First-principles data

ZrTi3Zn4 [P4mm] by DFT (r2SCAN) (remark: doubtful) => electron-phonon coupling constant λ 0.717
Os2LaB2 [Fddd] by DFT (PBEsol) => electron-phonon coupling constant λ 0.328, electrons' mean free path at 300 K 6.427 nm
Zr3Sc [Pmm2] by DFT (r2SCAN) => electron-phonon coupling constant λ 0.390, electrons' mean free path at 300 K 4.359 nm
alpha-Ta by DFT (r2SCAN) => electron-phonon coupling constant λ 1.011, electrons' mean free path at 300 K 3.388 nm [expt.: electron–phonon coupling constant 0.7 (tunnelling)]
Ti6C3N2 [C2/m] by DFT (r2SCAN) => electron-phonon coupling constant λ 0.303, electrons' mean free path at 300 K 7.974 nm
rocksalt TiC by DFT (r2SCAN) => electron-phonon coupling constant λ 0.207, electrons' mean free path at 300 K 22.73 nm
AlAgTi [Immm] by DFT (r2SCAN) => electron-phonon coupling constant λ 0.580, electrons' mean free path at 300 K 2.631 nm
PtIrSr2N2 [Pmmm] by DFT (r2SCAN) => electron-phonon coupling constant λ 0.105, electrons' mean free path at 300 K 35.58 nm
W2TaZrSi2 [Fmm2] by DFT (r2SCAN) => electron-phonon coupling constant λ 0.794, electrons' mean free path at 300 K 2.450 nm
CuAl [Cmcm] by DFT (r2SCAN) => electron-phonon coupling constant λ 0.313, electrons' mean free path at 300 K 18.69 nm
Al3Cu2PtAg2 [Cmm2], at the lattice parameters of Ir2PtCu2Al3 by DFT (PBEsol) => electron-phonon coupling constant λ 0.341, electrons' mean free path at 300 K 12.19 nm
Ni4LaSr [F-43m] by DFT (r2SCAN) => electron-phonon coupling constant λ 0.625, electrons' mean free path at 300 K 3.033 nm
Al3AgY4 [Pmmm] by DFT (r2SCAN) => electron-phonon coupling constant λ 0.479, electrons' mean free path at 300 K 4.138 nm
B20 AlPt by DFT (r2SCAN) => electron-phonon coupling constant λ 0.141, electrons' mean free path at 300 K 18.79 nm
TiNbZn [Imm2], on the lattice of TiNbAl by DFT (PBEsol) => electron-phonon coupling constant λ 0.378, electrons' mean free path at 300 K 4.695 nm
Ta2WCN2 [Cm] by DFT (PBEsol) (remark: doubtful) => electron-phonon coupling constant λ 0.066, electrons' mean free path at 300 K 45.96 nm
Cu4PtMg [F-43m] by DFT (r2SCAN) => electron-phonon coupling constant λ 0.262, electrons' mean free path at 300 K 11.00 nm
AuPt7 [Fm-3m] by DFT (r2SCAN) => electron-phonon coupling constant λ 0.540, electrons' mean free path at 300 K 5.281 nm
Hf2ScN2 [Immm] by DFT (r2SCAN) => electron-phonon coupling constant λ 0.598, electrons' mean free path at 300 K 4.555 nm
Hf3MgC [Pm-3m] by DFT (r2SCAN) => electron-phonon coupling constant λ 0.326, electrons' mean free path at 300 K 5.949 nm
Zn2CuAg [Pmmn] by DFT (r2SCAN) => electron-phonon coupling constant λ 0.410, electrons' mean free path at 300 K 13.61 nm
WV [Pm-3m] by DFT (PBEsol) => electron-phonon coupling constant λ 0.417, electrons' mean free path at 300 K 10.67 nm
ZrHf3N4 [Pmm2] by DFT (r2SCAN) => electron-phonon coupling constant λ 0.423, electrons' mean free path at 300 K 8.029 nm
IrPdMg2 [Fm-3m] by DFT (PBEsol) => electron-phonon coupling constant λ 0.122, electrons' mean free path at 300 K 32.31 nm
RuIr2 [Cmcm] by DFT (r2SCAN) => electron-phonon coupling constant λ 0.587, electrons' mean free path at 300 K 4.996 nm
NbTa2ZrB4 [Pmm2] by DFT (r2SCAN) => electron-phonon coupling constant λ 0.260, electrons' mean free path at 300 K 12.42 nm
Cu3PdLa2 [Pmm2] by DFT (r2SCAN) => electron-phonon coupling constant λ 0.576, electrons' mean free path at 300 K 4.534 nm
CuSn2 [C2/m], on the lattice of AgSn2 by DFT (PBEsol) => electron-phonon coupling constant λ 1.178, electrons' mean free path at 300 K 4.212 nm
GeSi2C2Sn [P3m1], [1-100]–[11-20] shear strain: +3.6% by DFT (r2SCAN) => electron-phonon coupling constant λ 0.320, electrons' mean free path at 300 K 9.662 nm
NiPtRu2 [Cmmm], +1.6% (100) biaxial strain by DFT (r2SCAN) => electron-phonon coupling constant λ 0.728, electrons' mean free path at 300 K 3.027 nm
Zr2MgAl [Cmmm] by DFT (r2SCAN) => electron-phonon coupling constant λ 0.359, electrons' mean free path at 300 K 5.644 nm
MgRuZn [Imma] by DFT (r2SCAN) => electron-phonon coupling constant λ 0.446, electrons' mean free path at 300 K 7.770 nm